Simulation summary

elementary step AlHI2* + * → AlHI* + I* on Al3Ti(110) with Al termination | rev-vdW-DF2 | breaking Al-I bond distance at the TS: 3.52 Å | transition-state imaginary-mode wavenumber with immobile slab atoms, sign dropped: 19 1/cm | transition-state net Bader charge of the adsorbate: -1.34 e | ΔZPE‡ (forward): -0.01 eV
surface dissociation step AlHI* + * → AlH* + I* on Al/Sc-terminated Al3Sc(111) | rev-vdW-DF2 | breaking Al-I bond distance at the TS: 3.13 Å | transition-state imaginary-mode wavenumber with immobile slab atoms, sign dropped: 67 1/cm | transition-state net Bader charge of the adsorbate: -0.63 e | ΔZPE‡ (forward): -0.04 eV
elementary step Al(Me-AMD)I* → Al(Me-AMD)* + I* over the Al–Ir-terminated (110) surface of IrAl, Me-amd: N,N'-dimethylacetamidinate | rev-vdW-DF2 | breaking Al-I bond distance at the TS: 3.11 Å | transition-state imaginary-mode wavenumber with immobile slab atoms, sign dropped: 32 1/cm | transition-state net Bader charge of the adsorbate: 0.81 e | ΔZPE‡ (forward): -0.01 eV